{"compound": "adsorption structure of MoCl₅ on unterminated cubic TaN(100), distorted", "system": "adsorbed as the whole molecule, 0.65 per square nanometre", "method": "r2SCAN+rVV10", "remark": "the thin slab distorts; the surface is metastable, as it has a lower form", "shortest bond from adsorbate Mo to surface Ta [Å]": 2.76, "shortest bond from adsorbate Cl to surface Ta [Å]": 2.41, "shortest bond from adsorbate Mo to surface N [Å]": 2.23, "largest change in Mo-Cl bond length on adsorption [Å]": 0.281}